{"compound": "bare Ge(100), with buckled dimers (p(2×2))", "system": "surface Ge atom (bonded to H and 3 Ge; 0.5 Å below the adsorbate-free surface's top heavy atom) beside the adsorbed product of the step H2O → OH* + H* (H2O dissociates at a bond to H), coverage 0.78 per nm²", "method": "PBEsol ΔSCF on r2SCAN+rVV10 geometries", "remark": "a 3p hole stands in for the 3d one; the product may have lower forms", "Ge 3d5/2 BE (vs. E_vac of the adsorbate-free surface, one-point calibration to experiment) [eV]": 33.84, "XPS chemical shift of Ge 3d5/2 from the substrate component [eV]": 0.01}